DFT results

Formula  Symmetry  Theory  HSE06 conduction-band complexity factor  Smallest principal electron effective mass (HSE06) [m_e]  Largest principal electron effective mass (HSE06) [m_e]  min[E_CB2(k) − E_CB1(k)] for k near the CBM (HSE06) [eV]  Assured HSE06 conduction-band complexity factor  Assured conduction-band density of states effective mass at the HSE06 level [m_e]
CuAu-I AlGaAs2  -  HSE06  2.2  0.17  0.17  0.10  2.2  0.29
ZnSi2Se  R3m, rhombohedral  HSE06  3.1  0.23  0.35  0.48  3.1  0.63